Crystal; Space group; System; Method; Remark; Result
PbCd3Se3Te; Pmm2; +1.5% biaxial strain in the (010) plane; HSE06; -; calculated bandgap energy 1.7 eV
MgLaCu₂Zn₂; P3̄m1, No. 164; fixed MgLaAu₂Zn₂ cell; rev-vdW-DF2; -; D(E) averaged from about 0.2 eV below to about 0.2 eV above E_F 0.677 states/eV per atom
ordered Sn₀.₅Ge₀.₅O₂; I4̄m2, No. 119; at a pressure of 10 GPa; r²SCAN; -; volumetric change -4.899 %
AuGaSe₂; P4̄m2, No. 115; fixed AgGaSe₂ cell; r²SCAN; -; lowest zone-centre optic mode frequency (negative when imaginary) -41.20 1/cm
LiAcPb₂Se₄; I4/mmm, No. 139; -; TASK; -; effective mass of electrons 0.19 m0
wurtzite GaN; P63mc; +3% shear strain between [0001] and [1-100]; PBEsol; -; "E_strained − E_unstrained 2.939 meV atom⁻¹; shear stress τ 2.762 GPa"
Nb₃Pd; Pm3̄n, No. 223; -; r²SCAN; -; B_0 197 GPa
Rb₂CaCl₂I₂; I4/mmm, No. 139; -; LDA; doubtful: it includes the strain energy of another functional's geometry; ΔH_f -2.1 eV/atom
TiIrCoAl; F4̄3m, No. 216; at a pressure of 12 GPa; WC; doubtful: the average over energy may be far from the value at the Fermi level itself, and can even change the other way; "D(E) averaged from about 0.2 eV below to about 0.2 eV above E_F 0.403 states/eV per atom; spin polarisation near the Fermi level 61.87 %"
ordered Al₁.₅Ga₀.₅Se₃; Cm, No. 8; -; r²SCAN; -; calculated bandgap energy 2.4 eV
ordered Ga₀.₅Al₀.₅BN₂; Pm, No. 6; -; SevenNet-0 (machine-learned potential); -; ΔH_f -0.9 eV/atom
ordered MgS₀.₂₅Te₀.₇₅; Pmn2₁, No. 31; -; r²SCAN; -; ΔH_f -1.2 eV/atom
Cd₃Zn₄Se₇; R3m, No. 160; -; LDA; -; effective mass of electrons 0.06 m0
BaLaPd2P2; C2/m; -; r2SCAN+SOC; -; calculated bandgap energy 0.0 eV
CaMgAsCl; R3̄m, No. 166; -; r2SCAN+D3(BJ); -; lowest zone-centre optic mode frequency (negative when imaginary) 74.13 1/cm
V₂Cu₃Ir₃; P6̄m2, No. 187; -; r²SCAN; -; cell volume per atom 13 A^3/atom